DFT results

antifluorite Na2Se (space group Fm-3m), (110) surface, 4.8 Å film by MS2 → IP 4.5 eV
tetragonal Ga$_{3}$P$_{2}$As (space group I$\bar{4}$m2, #119), (100) facet, thickness t = 5.8 Å by MS2 → IP 5.4 eV
WZ AlAs, (10$\bar{1}$0) facet, thickness t = 3.4 Å by PBE+D3(BJ) → IP 5.5 eV; vs expt.: AlAs (F-43m): ionisation energy = 6 eV
WSe$_{2}$, neutral W vacancy in a sheet, supercell of 36 atoms by HSE06 (remark: doubtful) → IP 5.2 eV